Formula	Space group	System	Method	Result	experiment
cubic pyrochlore Y₂Ge₂O₇	-	temperature: 300	r²SCAN	c-axis lattice thermal conductivity at room temperature from the Boltzmann transport equation with r2SCAN 7.64 W/(m K)	-
Cs₂CuVTe₃S	P1̄	temperature: 300	r²SCAN	c-axis lattice thermal conductivity at room temperature from the Boltzmann transport equation with r2SCAN 0.19 W/(m K)	-
KAl₂GeAs	P3̄m1	temperature: 300	r²SCAN+rVV10	c-axis lattice thermal conductivity at room temperature from the Boltzmann transport equation with r2SCAN 2.37 W/(m K)	-
LaCoTeO₆	P6₃22	temperature: 300	r²SCAN	c-axis lattice thermal conductivity at room temperature from the Boltzmann transport equation with r2SCAN 10.40 W/(m K)	-
BeGeP₂	I4̄2d	temperature: 300	r²SCAN	c-axis lattice thermal conductivity at room temperature from the Boltzmann transport equation with r2SCAN 69.74 W/(m K); lattice thermal conductivity enhancement on isotopic purification at room temperature (r2SCAN) 19.5 %	-
Rb₂CdGeTe₄	Fddd	temperature: 300	r²SCAN+rVV10	c-axis lattice thermal conductivity at room temperature from the Boltzmann transport equation with r2SCAN 0.33 W/(m K)	-
SrZnO₂	Pnma	temperature: 300	r²SCAN	c-axis lattice thermal conductivity at room temperature from the Boltzmann transport equation with r2SCAN 3.91 W/(m K)	-
AcOF	F-43m	temperature: 300	r²SCAN	c-axis lattice thermal conductivity at room temperature from the Boltzmann transport equation with r2SCAN 12.19 W/(m K)	-
CdGa₄P₄S	R3m	temperature: 300	r²SCAN	c-axis lattice thermal conductivity at room temperature from the Boltzmann transport equation with r2SCAN 11.11 W/(m K)	-
SrSe₃	P4̄2₁m	temperature: 300	r²SCAN+rVV10	c-axis lattice thermal conductivity at room temperature from the Boltzmann transport equation with r2SCAN 1.16 W/(m K)	-
Cs₃InSb₂	C2/m	temperature: 300	r²SCAN+rVV10	c-axis lattice thermal conductivity at room temperature from the Boltzmann transport equation with r2SCAN 0.28 W/(m K)	-
BC2As	I-42d	temperature: 300, grain: 20	r²SCAN	c-axis lattice thermal conductivity at room temperature from the Boltzmann transport equation with r2SCAN 182.48 W/(m K)	-
wurtzite MgTe	P63mc	temperature: 300	r²SCAN+rVV10	c-axis lattice thermal conductivity at room temperature from the Boltzmann transport equation with r2SCAN 15.11 W/(m K)	-
Be₃WN₄	Pmn2₁	temperature: 300	r²SCAN	c-axis lattice thermal conductivity at room temperature from the Boltzmann transport equation with r2SCAN 30.44 W/(m K)	-
zinc-blende GaN	F-43m	temperature: 300	r²SCAN	c-axis lattice thermal conductivity at room temperature from the Boltzmann transport equation with r2SCAN 224.07 W/(m K)	GaN (P63mc): thermal conductivity = 2 W/(cm K) (single crystal, 1e+18 carriers per cm³, along c, 298 K, n-type, laser flash)
Be₃Si₂O₇	P2₁	temperature: 300	r²SCAN	c-axis lattice thermal conductivity at room temperature from the Boltzmann transport equation with r2SCAN 29.16 W/(m K)	-